DFT results

Ga2AlInAsBi3 [Cm], uniaxial strain ∥ [010]: +2%, transverse dimensions constant by DFT-r2SCAN (remark: doubtful) -> average DOS within approximately ±0.2 eV of the Fermi level 0.039 states/eV per atom
GaAlSb2 [P3m1] by PBEsol+D3(BJ) -> calculated smallest valence-to-conduction band gap at the same k-point 0.314 eV